Calculated properties

| formula | symmetry | system | theory | remark | result |
|---|---|---|---|---|---|
| Li3NbS2Se2 | Cc | - | hybrid DFT (HSE06) | doubtful: a label or description may not fit the structure that was computed | theoretical E_gap 3.41 eV |
| ordered LuW0.5Mo0.5 | P4mm | -1% biaxial strain in the (100) plane | PET-MAD-S 1.6 (machine-learned potential) | - | V/N 21.1 Å3/atom |